{"compound": "CrMoTe4", "space_group": "P1", "method": "r2SCAN+rVV10", "electrons per atom (filled shells, Te 5p)": 4.2, "band centre from the Fermi level (filled shells, Te 5p) [eV]": -2.94}
{"compound": "EuOs4B4", "space_group": "P42/n", "method": "r²SCAN", "volume [Å³ per atom]": 12.7}
{"compound": "Ga6 Ir4 La1", "space_group": "#187", "method": "r²SCAN", "states at Fermi level with spin-orbit coupling [per eV per atom]": 0.41}
{"compound": "Pd2CuZn", "space_group": "P4/mmm", "method": "r²SCAN", "electrons per atom (filled shells, Pd 4d)": 9.5, "band centre from the Fermi level (filled shells, Pd 4d) [eV]": -3.10, "electrons per atom (filled shells, Cu 3d)": 9.8, "band centre from the Fermi level (filled shells, Cu 3d) [eV]": -2.28, "electrons per atom (filled shells, Zn 3d)": 10, "band centre from the Fermi level (filled shells, Zn 3d) [eV]": -7.34}
{"compound": "LiCuMnO4", "space_group": "Imma", "method": "HSE06", "computed band gap [eV]": 2.05}
{"compound": "Ca3Ni2Ge4", "space_group": "C2/m", "method": "r²SCAN", "mean Bader basin volume (Ca) [Å³]": 13.8, "mean Bader basin volume (Ni) [Å³]": 16.7, "mean Bader basin volume (Ge) [Å³]": 25.5}
{"compound": "Zr6SiAs2", "space_group": "P-62m", "method": "r²SCAN", "plasma frequency [eV]": 1.92, "rms Fermi velocity [×10⁵ m/s]": 3.21, "resistivity times mean free path [×10⁻¹⁶ Ω m²]": 45.9, "lowest plasma frequency [eV]": 1.91, "highest plasma frequency [eV]": 1.95, "resistivity times mean free path along best axis [×10⁻¹⁶ Ω m²]": 45.4}
{"compound": "F6 U1 Y1", "space_group": "#225", "method": "r2SCAN+U shifted to the HSE06 gap", "direct absorption at 589 nm [per μm]": 0.00, "efficiency of an ideal solar cell 0.5 μm thick by direct absorption [%]": 0.7}